Computed values

| Formula | Space group | Functional | Cell volume per atom [Å^3/atom] |
|---|---|---|---|
| Ge$_{2}$Sn$_{2}$SeTe$_{3}$ | No. 123 | PET-OMat-S (machine-learned potential) | 28.9 |